According to RPBE, a single Sn adatom at an A step (with a square microfacet) of Pt(111) (remark: the same calculation in r2SCAN+rVV10 missed its lab check on metal adatoms) has an adsorption energy of the adatom attached to the step from the lower terrace, free-atom reference (negative = bound) of -4.997 eV.